Calculated properties

Crystal  Symmetry  System  Functional  Remark  net spin magnetic moment per cell [μB]  Largest atomic spin magnetic moment [μB]
Ag2CdSnSe4  I-42m  Bi-for-Se substitution (Bi_Se), 1 out of 20  AM05  doubtful: the moment doesn't fit the electron count, so bands are partly filled on this k-mesh  0.749  0.193